DFT results

A tungsten interstitial defect (W_i) in zinc-blende ZnS was studied in DFT-HSE06, where its minimum W–S interatomic distance in charge state +3 equals 2.57 Å, its minimum W–Zn interatomic distance in charge state +2 equals 2.55 Å, its minimum W–Zn interatomic distance in charge state +1 equals 2.53 Å, its minimum W–Zn interatomic distance in charge state 0 equals 2.53 Å and its minimum W–S interatomic distance in charge state -1 equals 2.40 Å. Tungsten substituting for zinc (W_Zn) in ordered ZnSe0.25S0.75 in P-43m, No. 215 (alloy with an ordered atomic arrangement) was studied in DD-RSH-CAM, where its minimum W–S interatomic distance in charge state 0 equals 2.38 Å, its W displacement from the ideal lattice site, charge state 0 equals 0.40 Å, its minimum W–S interatomic distance in charge state -1 equals 2.43 Å, its W displacement from the ideal lattice site, charge state -1 equals 0.45 Å, its minimum W–S interatomic distance in charge state -2 equals 2.42 Å and its W displacement from the ideal lattice site, charge state -2 equals 0.45 Å.